Computed values

Calculations on MgCd3Sn2O8 (Pm) with DFT-LDA (remark: doubtful: it includes the strain energy of another functional's geometry) yield an enthalpy of mixing ΔH_mix from the Pbam end members Cd2SnO4 and Mg2SnO4 of 13.89 meV atom⁻¹.

With DFT-LDA, we obtain for monoclinic Mg3CdSn2O8 (Pm, #6) (remark: doubtful: it includes the strain energy of another functional's geometry) an enthalpy of mixing ΔH_mix from the Pbam end members Cd2SnO4 and Mg2SnO4 of 19.59 meV atom⁻¹.